Formula  Space group  System  Theory  Computed energy band gap [eV]
CuKSc2Se4  Cmcm  -  r²SCAN+rVV10  0.8
InNbO4  P2/c  -  DD-r²SCANH with spin-orbit coupling  5.6
AlGeTe3  P-31m  -  HSE06 hybrid DFT  1.7
O2Sb2Te  I4/mmm  -  r²SCAN+rVV10  0.0
O32TaTi15  P-4m2  -  r²SCANh  0.0
Lu15Bi16TaO48  R3  -  HSE06 hybrid DFT  0.0
CaS4Y2  Pnma  -  HSE06 hybrid DFT  2.7
Mn2O6SbV  P21/c  -  r²SCAN+U  1.6
InLuPd  P-62m  -  r2SCAN meta-GGA  0.0
CsSe3Te  P21/c  -  HSE06 hybrid DFT  1.3
rock-salt ScSb  Fm-3m  no spin  r2SCAN meta-GGA  0.0
O72Ta15VZn32  P3  -  HSE06 hybrid DFT  3.9
BeCd3Te4  P-43m  -  HSE06+D3  2.3
Na3YBr6  P21/c  -  HSE06 hybrid DFT  5.5
O9Sr3Te2  P63/mmc  -  G0W0 with spin-orbit coupling  5.3
AlBiCdTe  R3m  -  r2SCAN meta-GGA  0.4